DFT results

We ran PET-OMat-S (machine-learned potential) on Zr3Ti5Au2Ag2 (space group Imm2, #44) and found that its G_Hill is 41.62 GPa, its polycrystalline Young's modulus (Hill) is 110.8 GPa, its frequency of the highest optical mode at Γ in the computed cell is 264.7 cm^-1, its ΔE_mix vs. P4/mmm Zr4AuAg and P4/mmm Ti4AuAg is 27.43 meV per atom, its Hill-averaged Poisson ratio is 0.331 and its polycrystalline longitudinal elastic wave velocity vl is 4.474 km/s.
When NaLiMnI2Br2 (space group C2, #5) is calculated with r2SCAN, the ΔEf is -1.44 eV atom⁻¹.
When a (001) film of NiCu (about 8 Å thick ({10-11} on the underlying hexagonal axes)) is calculated with r2SCAN, the average DOS within approximately ±0.2 eV of the Fermi level is 0.979 states/eV per atom, the spin polarization near the Fermi level is -60.95 % and the highest spin moment of any atom is 0.518 μB.
We ran PBEsol on the (100) surface of Ru2Ni3Al5 (space group Cmmm) (8.1 Å film) and found that its surface energy per unit area is 2.21 J/m2.
When the (100) face of Ta3Si (space group I-4, #82) (10.2 Å film) is calculated with r2SCAN, the mean NN distance is 2.575 angstrom, the height difference between the highest and lowest nuclei in the film is 9.677 angstrom and the min. internuclear distance is 2.497 angstrom.
When the (11-20) surface of SrSiV2O8 (space group P-3) (7.9 Å film) is calculated with optB86b-vdW (remark: doubtful: it includes the strain energy of another functional's geometry), the surface energy per unit area is 2.48 J/m2.
When the point defect Fe_Ni in CoNi2Sn4 (space group R-3m, #166) (1 in 8) is calculated with HSE12s (remark: doubtful), the M_tot per cell is 12.8 μB.
When IrCo2NiGa4 (space group R-3m, #166) is calculated with PBEsol (remark: without LO-TO splitting), the ω_max(Γ) is 229 cm^-1.
We ran mBEEF on La4PdSeSO (space group P-1, #2) (remark: doubtful: it includes the strain energy of another functional's geometry) and found that its ΔE_mix vs. P2/m La4PdSeS2 and P2/m La4PdSeO2 is 44.49 meV per atom.
We ran SCAN0 on Ga6AlInAs6Sb2 (space group Pm) and found that its median optical excitation energy is 5.170 eV.
When the neutral point defect Ag_Au in Au3Ag7Sn (space group P3m1, #156) (33-atom cell) is calculated with HSE06, the average DOS within approximately ±0.4 eV of the Fermi level is 0.239 states/eV per atom.
We ran PBEsol on CoCuSn4 (space group R-3m) and found that its V/N is 20.3 Å3/atom.